Computed values

| Compound | Space group | Case | Method | Remark | Result |
|---|---|---|---|---|---|
| In5Mg3Pt4 | P-43m | - | HSE06 | - | average volume per atom 21 Å3/atom |
| B2 AlRu | - | +4.5% shear strain between [001] and [110] | LDA | - | density of states within about 0.2 eV of the Fermi energy 0.754 states/eV per atom; average Fermi velocity 5.763 10⁵ m/s; strain energy 11.50 meV atom⁻¹; σ_shear 6.331 GPa |
| LaNi4Zn | Cmmm | - | r²SCAN | - | formation energy per atom -0.3 eV per atom |
| K2NaAs | F-43m | - | PBEsol | doubtful; without LO-TO splitting | highest-frequency Γ mode without LO–TO splitting 151 cm-1 |
| KRhS2 | R-3m | - | PBEsol | - | elastic constant C13 43.58 GPa; elastic constant C33 87.28 GPa; elastic constant C44 36.35 GPa; ν (Hill average) 0.272; isotropic aggregate VP 5.305 km/s; transverse elastic wave velocity in the polycrystal 2.971 km/s |
| O3SZn4 | I-42m | at 12 GPa | r²SCAN | without LO-TO splitting | highest-frequency Γ mode without LO–TO splitting 568 cm-1 |
| CaLaPt2Zn2 | P-3m1 | on the lattice of SrLaPt2Zn2 | HSE06 | doubtful | density of states within about 0.2 eV of the Fermi energy 0.593 states/eV per atom |
| C3Si5 | R3m | - | PBEsol | without LO-TO splitting | highest-frequency Γ mode without LO–TO splitting 817 cm-1 |